First-principles data

Q: What does DFT (PBEsol) give for tetragonal Sr₄Sb₂Se (I4/mmm)?
A: The mean electron effective mass is 0.10 electron masses.

Task: estimate the DFT (PBEsol) result for L12 TiAl3 (Pm-3m) (-1.5% biaxial strain in the (001) plane).
Answer: density of states within about 0.2 eV of the Fermi level 0.585 states/eV per atom, mean Fermi velocity 5.188 10⁵ m/s, energy relative to the unstrained cell 5.531 meV/atom and mean in-plane stress, positive in tension -3.623 GPa

Task: estimate the r2SCAN meta-GGA result for LiMgFeO3 (Imm2) (+1.5% uniaxial strain along [001]).
Answer: largest spin moment on one atom 4.040 μB, energy relative to the unstrained cell 1.313 meV/atom and uniaxial stress, positive in tension 3.487 GPa

Task: estimate the r2SCAN meta-GGA result for NbP6O12 (R-3).
Answer: volume 15.3 Å³ per atom

Task: estimate the PET-OMat-S (machine-learned potential) result for CoPd2PtGe8 (C2).
Answer: shear modulus (Hill average) 28.42 GPa, Young's modulus (Hill average) 78.44 GPa, Poisson's ratio (Hill average) 0.380, longitudinal speed of sound in a polycrystal 4.162 km/s, transverse speed of sound in a polycrystal 1.831 km/s and elastic Debye temperature 238.9 K

Q: What does HSE06+D3 give for triclinic C₄H₆N₂O₄ (P1̄) (P = 1 GPa)?
A: The computed smallest direct gap is 4.819 eV.

Task: estimate the SevenNet-l3i5 (machine-learned potential) result for cubic Ba₂UCuS₆ (Fm3̄m).
Answer: shear modulus (Hill average) 15.87 GPa, Young's modulus (Hill average) 43.98 GPa, elastic constant C11 81.87 GPa, elastic constant C12 55.03 GPa, elastic constant C44 17.76 GPa and Poisson's ratio (Hill average) 0.385

Q: What does r2SCAN+D3(BJ) give for orthorhombic Hf₂TiO₅ (Cmc2₁) (P = 6 GPa)?
A: The largest spin moment on one atom is 1.277 μB.

Q: What does OFR2 give for cubic ScNi₄Co (F4̄3m)?
A: The net magnetic moment is 0.49 μB per atom.

Task: estimate the HSE06 hybrid DFT result for Ca4Sn2S3O5 (Pm) (-0.5% biaxial strain in the (001) plane).
Answer: longest distance from Ca to its first shell of neighbours 2.766 Å and strain normal to the (001) plane 0.391 %

Task: estimate the MACE-MPA-0 (machine-learned potential) result for tetragonal Fe₄CoAs₄ (I4/m).
Answer: elastic constant C44 62.56 GPa, Poisson's ratio (Hill average) 0.260, longitudinal speed of sound in a polycrystal 4.125 km/s, transverse speed of sound in a polycrystal 2.348 km/s and elastic Debye temperature 321.3 K

Task: estimate the DFT-LDA result for monoclinic ordered LiSn₀.₅Ge₀.₅S₂ (Cm) (under biaxial strain of -1% in the (100) plane).
Answer: computed band gap 1.81 eV

Task: estimate the DFT (PBEsol) result for monoclinic ordered Al₀.₇₅Ga₀.₂₅O (C2) (biaxially strained by +2% in the (001) plane, cell otherwise fixed).
Answer: hole mass (harmonic mean over directions) 1.122 m_e, median energy of the optical transitions 6.211 eV, energy relative to the unstrained cell 8.815 meV/atom and mean in-plane stress, positive in tension 5.553 GPa

Task: estimate the SCAN result for tetragonal K₂BaPtO₄ (I4̄m2).
Answer: volume 17.2 Å³ per atom

Task: estimate the DFT (PBEsol) result for Ca2RuPtO6 (C2/m).
Answer: net magnetic moment 0.16 μB per atom

Task: estimate the r2SCAN meta-GGA result for Ag5SnSb (P4/mmm) (on the lattice of Pt5SnSb).
Answer: density of states within about 0.2 eV of the Fermi level 0.256 states/eV per atom

Q: What does RPA@r2SCAN give for tetragonal WO₂ (I4₁/amd)?
A: The energy relative to the R3m structure is 151.6 meV/atom.

Q: What does r2SCAN meta-GGA give for Mo5Al2C3 (R-3m)?
A: The volume is 12.7 Å³ per atom.

Task: estimate the r2SCAN+D3(BJ) result for rhombohedral LuClAt₂ (R3m).
Answer: hole mass (harmonic mean over directions) 0.480 m_e

Task: estimate the r2SCAN meta-GGA result for orthorhombic H₃GaNF₃ (Aem2) (biaxially strained by +2.25% in the (010) plane, cell otherwise fixed) (remark: doubtful).
Answer: hole mass (harmonic mean over directions) 3.706 m_e

Q: What does r2SCAN+SOC give for Ni (uniaxial ε_[111] = +1.5%, ε⊥ = 0)?
A: The net magnetic moment is 0.72 μB per atom.
Experimentally, unstrained Ni (Fm-3m) has a saturation moment per atom of 0.6 μB (bulk).

Task: estimate the DFT (PBEsol) result for monoclinic ordered SrMg₀.₅Cd₁.₅ (Cm) (fixed Sr₂MgAl₃ cell).
Answer: bulk modulus 50 GPa

Task: estimate the DFT (PBEsol) result for tetragonal Co₅PbGe (P4/mmm).
Answer: bulk modulus 178 GPa

Task: estimate the DFT (PBEsol) result for monoclinic Ni₃Te₄ (C2/m).
Answer: volume 19.5 Å³ per atom

Q: What does MS1 give for tetragonal ordered AlP₀.₅Sb₀.₅ (I4̄2d) (under uniaxial strain of -0.8% in the [100] direction) (remark: doubtful)?
A: The mean electron effective mass is 0.38 electron masses.

Q: What does PET-MAD-S 1.6+D3(BJ) (machine-learned potential) give for tetragonal AgHgPS₄ (I4̄) (remark: without LO-TO splitting)?
A: The highest zone-center phonon frequency is 517 cm⁻¹.

Task: estimate the HSE06 hybrid DFT result for SrCaTe4 (P4/nbm).
Answer: computed band gap 0.80 eV

Q: What does r2SCAN meta-GGA give for Nb12WO33 (C2) (+1% biaxial strain in the (100) plane)?
A: The volume is 14.0 Å³ per atom.

Q: What does r2SCAN meta-GGA give for orthorhombic RuRhAl₄ (Cmmm)?
A: The volume is 13.8 Å³ per atom.

Task: estimate the PBEsol+DMFT result for trigonal NbZr₃Se₆Te₂ (P3m1).
Answer: largest lasting moment of a d shell in the paramagnet 0.380 μB, largest instantaneous moment of a d shell 1.728 μB and mass enhancement of the quasiparticles 1.188

Q: What does B3PW91 give for monoclinic ordered MnClBr₀.₅I₀.₅ (Cm) (↑↑↓ spin order)?
A: The computed band gap is 3.43 eV.

Task: estimate the DFT (PBEsol) result for Hf6Co4Cu5Au (Amm2) (at 4 GPa).
Answer: volume 14.8 Å³ per atom